{"compound": "Bi1 Cu1 Te2", "space_group": "I-42d", "method": "SevenNet-0 (machine-learned potential)", "bulk modulus [GPa]": 38}
{"compound": "Lu1 Rb1 Te2", "space_group": "P63/mmc", "method": "CAM-B3LYP+SOC", "bulk modulus [GPa]": 30}